compound & symmetry & case & theory & remark & result \\
\hline
4H-silicon carbide & - & Ni_Si, minimum-energy configuration at every charge state & DD-r2SCAN & not checked against measurements & charge-state -2 relaxation volume, Fermi level pinned to the valence band edge 5.0 Å³; relaxation volume of the defect with charge -2, electron chemical potential at the CBM 4.0 Å³; linear strain dependence of the formation energy under in-plane biaxial tension on (001), defect charge -2, Fermi level pinned at the valence band edge -35 meV/%; strain derivative of the defect formation energy under uniaxial tension along [100], charge state -2, Fermi level at the VBM -14 meV/% \\
attack of an F⁻ ion on GeH(GeH3)2–H (a cluster mimicking germanium) with Ge–H bond cleavage under aqueous conditions & - & reactants plus 3 explicit H2O, etchant conc. 1 M, direct non-adduct route & ωB97M-V/SMD//B3LYP-D4 & this method missed its lab check & relative Gibbs energy of the pre-reactive complex (25 °C, separated reactants as zero) 33.6 kJ/mol; ΔG‡ vs. separated reactants (Ge–F formation, Ge–H cleavage, H transfer, 25 °C) 175.8 kJ/mol; ΔGPC relative to isolated reactants (T = 25 °C) 54.5 kJ/mol \\
neopentane adsorbed on bare Cu(111) & - & not dissociated, surface concentration 1.14E14 cm-2 & r2SCAN+rVV10 & - & substrate deformation energy E_def,sub 0.00 eV; E_def(adsorbate) 0.01 eV; interaction energy between the deformed adsorbate and the deformed surface -0.45 eV; non-local dispersion part of the adsorption energy -0.34 eV \\
B2 PdCu & Pm-3m & - & RPBE & not checked against measurements & squared free-carrier (Drude) plasma energy 30.9 eV² \\
HfN & Fm-3m & slip by 1/2[1-10] on (110), under 2% tensile biaxial strain in the plane & RPBE on r2SCAN geometries & not checked against measurements & γus (normal relaxation only) 1107 mJ/m² \\
gas-phase reaction B(OtBu)3 + H2O → B(OH)(OtBu)2 + tBuOH & - & - & r2SCAN-D4//PBE0-D3(BJ) & not checked against measurements; the barrier from the reactants' complex may be much higher & enthalpy of activation at 298 K (one step, relative to separated reactants) 84.4 kJ/mol \\
gas-phase silylation Ti(N(CH3)2)2Cl2 + SiH4 → Ti(N(CH3)2)(SiH3)Cl2 + HN(CH3)2 & - & - & transition-state theory with Eckart tunneling on ωB97M-V//ωB97X-D3(BJ) & not checked against measurements & log10 k_HPL at 100 °C (k in cm³/molecule/s) -34.7; log10 k_HPL at 200 °C (k in cm³/molecule/s) -30.3; log10 k_HPL at 300 °C (k in cm³/molecule/s) -27.4; log10 k_HPL at 400 °C (k in cm³/molecule/s) -25.3 \\
gas-phase reaction Ir(acac)(CO)2 → Ir(acac)(CO) + CO & - & acac: acetylacetonato & ωB97M-V//PBE0-D3(BJ) & not checked against measurements & bond dissociation energy at 298 K (as an enthalpy) 273.8 kJ/mol; reaction Gibbs energy, ΔrG, at T = 298 K and p = 1 bar 225 kJ/mol; reaction Gibbs energy, ΔrG, at T = 500 K and p = 1 bar 191 kJ/mol; reaction Gibbs energy, ΔrG, at T = 700 K and p = 1 bar 157 kJ/mol \\
F-terminated Si(100)-(2×1) (one F per dimer atom) & - & one impact of a neutral 25 eV Ar atom, incident along the normal, on a line that passes 1.31 Å from Si 2.5 Å below the top and 0.63 Å from Si 3.9 Å below the top, slab at 0 K, depths below the host's highest atom, negative above it & r2SCAN molecular dynamics & one trajectory, not a mean & slab kinetic energy at 524.6 fs 4.47 eV \\
cubic CoAl (cobalt aluminide) & Pm-3m & bound F–vacancy pair, with the vacancy on the Al site,, F with 4 Al and 1 Co neighbors, one Co leaving its site to form the antisite Co_Al & r2SCAN & run without spin, though r2SCAN would give the crystal moments & QTAIM atomic charge q(F) -1.01 e; volume of the F atom's Bader basin 9.5 Å³ \\
low-density amorphous InGaZnO4 (5.53 g/cm³) & - & O atom (bonded to 2 In, 1 Ga and 1 Zn; 3.10 Å from the defect) at an O vacancy (charge 0; the missing O was bonded to 2 In and 1 Ga; nearest metals Ga at 1.2 Å, In at 1.8 Å, In at 2.6 Å, Ga at 3.3 Å and Zn at 3.6 Å) & r2SCAN & such values missed their lab check; a learned potential made the glass & electric quadrupole coupling constant C_Q of the O-17 nucleus -3.12 MHz; asymmetry parameter of the nuclear quadrupole interaction 0.53 \\
tetragonal ZrO2 (zirconia) & P42/nmc & Ru_Zr, dopant-favourable growth limit, (Δμ_Ru, Δμ_Zr) = (0, -7.57) eV with respect to the elements & r2SCAN with HSE06 band edges & not checked against measurements & formation energy at the VBM for charge state +4 -5.08 eV; formation energy at the VBM for charge state +3 -3.37 eV; formation energy at the VBM for charge state +2 -2.41 eV; formation energy at the VBM for charge state +1 -0.89 eV; formation energy at the VBM for charge state 0 1.68 eV; formation energy at the VBM for charge state -1 4.93 eV \\
alpha-SnO & P4/nmm & vacancy of O next to a vacancy of O, charge 0, atom: Sn with 2 O at 2.30 to 2.33 Å, 2.1 Å from the defect & r2SCAN & the vacancy's electrons may be shared out unevenly & QTAIM atomic charge of Sn in the ground state 0.48 e; change in Sn Bader charge relative to the perfect crystal -0.84 e \\
perovskite-phase BaSnO3 & - & (110) film at 0% biaxial strain, space group Pm-3m, pseudocubic axes a ≤ b & r2SCAN+rVV10 & this method missed its lab check; r2SCAN+rVV10 missed a lab check of how strain shifts anatase's soft mode & soft-mode frequency (E ∥ a) 135 cm^-1; polar soft-mode frequency ωSM along b 135 cm^-1; soft-mode frequency (E ∥ c) 135 cm^-1; fraction of the a-axis ionic permittivity due to the soft mode 0.12; soft-mode fraction of the ionic dielectric tensor component ε_ion,bb 0.20; c-axis soft-mode contribution normalized to the c-axis ionic dielectric constant 0.33 \\
bare Mo(110) slab & - & tricarbonyl(trimethylenemethane)ruthenium adsorbed on a full inhibitor layer of acetic acid (bound by AcOH → C2H3O* + O* + ½ H2; 3.9 per nm²), in-plane cell area 1.54 nm² & r2SCAN+rVV10 & the inhibitors move aside, over an unknown barrier & d_min(C_molecule–Mo_surface) 2.92 Å; precursor Ru height above the top non-hydrogen atom of the undisturbed layer 1.9 Å; net charge of the adsorbed molecule by Bader charge analysis -0.02 e \\
bimolecular surface reaction of Al(CH3)3 and RhCl(CO)2 adsorbates to Al(CH3)3Cl and Rh(CO)2 adsorbates on the (111) face of rhodium & - & - & optB88-vdW//rev-vdW-DF2 & this method puts whole depositions too far uphill; a pose with a barely broken bond is lower & reaction energy at infinite separation of the adsorbed species 0.98 eV \\